First-principles data

## alpha-Al2O3 (R-3c), Re on Al's site, charge +2, spin 1, about C1 symmetry, nucleus: Al with 6 O at 1.84 to 1.96 Å, 3.33 Å from the atom with the most spin, the lower in axial coupling's size of 2 such
HSE06 results
remark: the isotropic part lacks core polarization
smallest-magnitude principal value of the ²⁷Al hyperfine tensor: 5.87 MHz
intermediate-magnitude principal value of the ²⁷Al hyperfine tensor: 6.03 MHz
largest-magnitude principal value of the ²⁷Al hyperfine tensor: 8.98 MHz

## aluminum nitride (AlN), complex formed by Zr replacing Al and Ti replacing Al, charge -1, spin 1/2, about Cs symmetry, nucleus: Al with 4 N at 1.87 to 1.88 Å, 2.83 Å from the atom with the most spin, mean of 2 alike
HSE06 results
remark: the ground state is unsure; the isotropic part lacks core polarization
smallest-magnitude principal value of the ²⁷Al hyperfine tensor: 7.70 MHz
intermediate-magnitude principal value of the ²⁷Al hyperfine tensor: 7.91 MHz
largest-magnitude principal value of the ²⁷Al hyperfine tensor: 11.7 MHz